DFT results

compound, space group, case, method, remark, result
the second intermediate in the aqueous cleavage of the Si-N bond of Si(OH)F2-NHSiH3 (a cluster model of silicon nitride) by H3PO4 with H3O⁺, -, "3 further explicit waters, etchant at 1 mol/L, its parts already together, associative path; at this point: adduct", B3LYP-D4/C-PCM, -, Si-N distance (bond to the leaving group) 1.937 Å
an extra Sn atom in amorphous Ta2O5, -, Fermi level at mid-gap, r²SCAN+rVV10 on r²SCAN geometries, not checked against measurements; a learned potential made the glass, most stable charge state 2 e
ferroelectric orthorhombic hafnia, -, "point defect Pᵢ, optimal growth conditions for doping, P at 0 eV on a chemical-potential scale where the pure element is 0", r²SCAN with HSE06 band edges, a lower state may be missing; not checked against measurements, formation energy with Fermi level at valence band top (charge +2) -0.07 eV
O vacancy with added 2 F near the interface of SiO2 on the polar faces of 4H-SiC, -, "2.6 Å inside the amorphous SiO₂ layer from interface 1, which it forms with the Si face ((0001)) of 4H-SiC", r2SCAN meta-GGA, one site in one model; not checked against measurements, "passivation reaction energy (negative if exothermic) exchanging atoms with F2 molecules (Fermi level at mid-gap of 4H-SiC) -8.94 eV; passivation reaction energy (negative if exothermic) from 2 HF, releasing H2 (Fermi level at mid-gap of 4H-SiC) -3.31 eV"
the reaction MoBr4* → MoBr3* + Br* on Mo(110) precovered with 10.7 NH per nm², -, 1.12 nm² cell, rev-vdW-DF2, this method missed its lab check on clean surfaces' barriers, energy of the transition state relative to the gas-phase reactant -3.16 eV
hydrogen-passivated Si(100)-2×1 surface with one hydrogen atom on each dimer atom, -, "etch step (*Si)2(*SiH)Si• + CF4(g) → (*Si)2(*SiH)SiF + CF3(g) (the dangling bond taking F from CF4), A_cell = 1.18 nm²", r²SCAN+rVV10, -, length of the new Si-F bond in the product 1.62 Å
cubic AlSc, Pm3̄m, "Cu diffusion by exchange with a vacancy, substitutional on the Sc site, paired with V_Sc", RPBE on r²SCAN geometries, not checked against measurements; may not be converged with the cell's size, solute-vacancy binding energy (positive if they attract) 0.13 eV
aluminum nitride, -, "Hf_Al-Sc_Al pair, charge -1, spin 1, about Cs symmetry, nucleus: N with 2 Al at 1.80 Å, 1 Hf at 2.05 Å and 1 Sc at 2.15 Å, 2.05 Å from the atom with the most spin", DD-PBE0 on HSE06 geometries, -, isotropic ¹⁴N hyperfine coupling a -1.63 MHz; axial ¹⁴N hyperfine coupling b (A∥ = a + 2b) -0.85 MHz; quadrupole coupling eQVzz/h of ¹⁴N -0.72 MHz; net spin on the atom (in its Voronoi cell) 0.097 electrons
threefold-coordinated N with a dangling bond (bonded to three Ga) near SiO₂/GaN interfaces on polar GaN faces, -, "0.8 Å into the GaN from interface 2, the N face, (000-1), of GaN against SiO2, total charge 0, reaction: N-H + H′2 → N-H′ + HH′", RPBE + transition-state theory with a kT/h prefactor, one path at one site in one model; not checked against measurements, log10 of the zero-point-corrected forward rate per second (at 125 °C) -14.6; log10 of the zero-point-corrected forward rate per second (at 400 °C) -3.1; log10 of the zero-point-corrected reverse rate per second (at 125 °C) -14.5; log10 of the zero-point-corrected reverse rate per second (at 400 °C) -3.1
amorphous In-Ga oxide (In:Ga = 1:1), -, "O atom (bonded to 2 In and 1 Ga; 3.52 Å from the defect) at an O vacancy (charge 0; the missing O was bonded to 2 In and 2 Ga; nearest metals In at 2.0 Å, Ga at 2.0 Å, Ga at 2.4 Å, In at 2.9 Å and In at 3.4 Å)", LAK on r²SCAN geometries, such values missed their lab check; a learned potential made the glass, quadrupole coupling C_Q of ¹⁷O 5.71 MHz
amorphous oxide with a metal composition of In:Ga:Zn = 5:1:6, -, "O atom (bonded to 1 In and 2 Ga; 3.66 Å from the defect) at interstitial H (charge +1; as a hydroxyl; nearest metals Zn at 2.4 Å, Zn at 2.4 Å, In at 2.6 Å, Ga at 2.7 Å and In at 2.9 Å)", r2SCAN meta-GGA, such values missed their lab check; a learned potential made the glass, quadrupole coupling C_Q of ¹⁷O 5.50 MHz; field-gradient asymmetry η 0.26
4H-silicon carbide, -, "point defect Cl_C, 4H, 1×10²⁰ cm⁻³ neutral defects on hexagonal carbon sites, each with 1 unpaired electron", r²SCAN + T-matrix and Boltzmann transport, this method missed its lab check; leaves out scattering by the defect's spin or reorientation, mean phonon-defect scattering rate from the mass change alone (2 THz) 0.052 ns⁻¹; mean phonon-defect scattering rate from the mass change alone (3 THz) 0.28 ns⁻¹; mean phonon-defect scattering rate from the mass change alone (4 THz) 1.0 ns⁻¹; mean phonon-defect scattering rate from the mass change alone (6 THz) 7.9 ns⁻¹; mean phonon-defect scattering rate from the mass change alone (8 THz) 47 ns⁻¹; mean phonon-defect scattering rate from the mass change alone (12 THz) 23 ns⁻¹
amorphous oxide with a metal composition of In:Ga:Zn = 1:3:6, -, "Zn atom (bonded to 4 O; 3.97 Å from the defect) at an O vacancy (charge 0; the missing O was bonded to 1 Ga and 2 Zn; nearest metals Zn at 1.3 Å, Ga at 1.6 Å, Ga at 2.8 Å, Zn at 2.9 Å and Zn at 3.4 Å)", r2SCAN meta-GGA, not checked against measurements; a learned potential made the glass; with the core hole its sign may differ, initial-state Zn 1s binding-energy shift (relative to its element's mean in the defect-free film) 0.38 eV; initial-state Zn 1s binding-energy shift (relative to the same atom without the defect) 0.04 eV
"hydroxylated wurtzite ZnO(0001), with 5.6 bridging OH per nm²", -, "C atom (bonded to 3 H and N; one of 2 alike) of intact adsorbed HNMe2, coverage 0.92 per nm²", r²SCAN+rVV10, the slab has an unscreened polarization field; a bond of the surface opens, shortest bond length C-H 1.09 Å; longest bond length C-H 1.10 Å; bond length C-N 1.46 Å; height above the adsorbate-free surface's top heavy atom 1.4 Å
C on O's site with added H near the interface of amorphous Al2O3 on amorphous In3GaZn2O8, -, 2.3 Å into the amorphous In3GaZn2O8 from interface 1, HISS, one site in one model; a nearby site is lower; a lower state of another sort isn't counted; includes a wider rearrangement of the stack; its depth differs with its charge; not checked against measurements, binding energy (positive if bound) relative to a free H atom (charge +4 before and after) 1.17 eV
amorphous HfO2 on amorphous InGaZn4O7, -, "O atom (bonded to 1 Ga at 1.95 Å, 1 Zn at 2.09 Å and 2 Hf at 2.24 to 2.27 Å; 2.8 Å from the defect's centre; 0.3 Å into the amorphous HfO2 from the interface) at a Zn vacancy with added H (charge +2; spin moment 1 μB; 2.5 Å into the amorphous InGaZn4O7 from the interface) in a stack", r²SCAN ΔSCF on HSE06 geometries, atoms' shifts narrowly missed their lab check; one small model of the interface; the mean of any spin-split line; includes a wider rearrangement of the stack; atoms move off their sites; the passivant doesn't stay bonded at the defect, core-level O 1s binding-energy shift (relative to the mean line inside the amorphous HfO2 without the defect) 0.55 eV
Ag segregant at the O-terminated Cu(111)/α-Al₂O₃(0001) coincidence interface, -, "0.72 nm² of interface per solute atom, surface cell ratio 13:4, relative rotation 13.9°, residual Al₂O₃ strain -4.2% / -4.2%", r2SCAN meta-GGA, "this method missed its lab check; an idealized interface, with no sites tried inside the Al2O3; the host has moments that may be an artifact; the conductor would break within itself first; the fracture surfaces are metastable; the bare oxygen-rich face may have a lower form", Rice-Wang change in the work of separation per solute atom (negative if embrittling) (solute on the Cu fracture surface) -0.87 eV; change in the work of separation per area (solute on the Cu fracture surface) -0.19 J/m²
the reaction NH3* → NH2* + H* on Rh(211) precovered with 1.7 (MeCp) per nm², -, 1.78 nm² cell, harmonic transition-state theory on rev-vdW-DF2, this method missed its lab check on clean surfaces' barriers; the layer has a lower arrangement that the search missed; any barrier to entering the layer is left out, "log10 of the reaction probability per collision from the gas (300 °C, if the layer doesn't block it) -2.1"
organosilica glass (SiCOH) with equimolar CH3 and Si (model composition Si₂₂C₂₂O₃₃H₆₆), -, "reaction Si-CH3 + CH3OH → Si-OCH3 + CH4 of one molecule with one Si-CH3 bond, scissile bond of 1.85 Å chosen to give a low-energy product, attacked Si center bearing 3 O and 1 C, departing C bearing 3 H and 1 Si, angled 111°, 111° and 112° from that bond", transition-state theory on r²SCAN+rVV10, not checked against measurements; the glass is a bond-switching model; no tunnelling or back reaction, "log10 of the prefactor in s⁻¹ (including the zero-point term, 900 °C) 12.7"
germanium, -, "point defect Ti_Ge, dopant-favourable growth limit, (Δμ_Ti, Δμ_Ge) = (-1.34, 0) eV with respect to the elements", r²SCAN with HSE06 band edges, an unsure finite-size correction; not checked against measurements, formation energy with Fermi level at valence band top (charge -1) 3.30 eV
β-gallium(III) oxide, C2/m, "F_O-Li_Ga pair, charge -1, on the O site with 3 Ga at 1.84 to 1.94 Å and the Ga site with 4 O at 1.84 to 1.87 Å, atom: O with 2 Ga at 1.78 to 1.84 Å and 1 Li at 1.84 Å, 1.8 Å from the defect", r2SCAN meta-GGA, -, Bader charge of O (ground state) -1.32 e; change in the Bader charge of O (from the perfect crystal) -0.02 e
amorphous oxide with a metal composition of In:Ga:Zn = 2:3:1, -, "Ga atom (bonded to 4 O; 3.71 Å from the defect) at an O vacancy (charge +2; the missing O was bonded to 1 In, 1 Ga and 1 Zn; nearest metals Zn at 2.3 Å, In at 2.4 Å, Ga at 2.6 Å, In at 3.0 Å and In at 3.2 Å)", r2SCAN meta-GGA, such values missed their lab check; a learned potential made the glass; includes a lasting rearrangement of the glass, quadrupole coupling C_Q of ⁷¹Ga -11.3 MHz; field-gradient asymmetry η 0.83
fourth transition state in the aqueous cleavage of the Si-N bond of Si(NH2)(OH)2-NH2 (a cluster model of silicon nitride) by HF with HCl, -, "3 further explicit waters, etchant at 1 mol/L, its parts already together, associative path; at this point: Si-N breaks", B3LYP-D4/C-PCM, -, Si-N distance (bond to the leaving group) 3.084 Å; magnitude of the imaginary frequency 97 cm-1
Si₀.₅Ge₀.₅(100)-(2×1) with its dimer atoms each bearing one H, -, "etch step H(g) → H (on its neighbour Ge), with the surface's Ge-Ge parted (the first reaction of H• near the Si-Ge back bond of (*Ge)(*Si)SiH2; once the site has reacted with 1 H2), near the site: one Ge atom starts bonded to Si at 2.39, Ge at 2.43, Ge at 2.44, Ge at 2.45 Å, 1.22 nm² cell", r²SCAN+rVV10, one random arrangement of the alloy, zero-point correction to the reaction energy (from the separated reactants to the product) 0.18 eV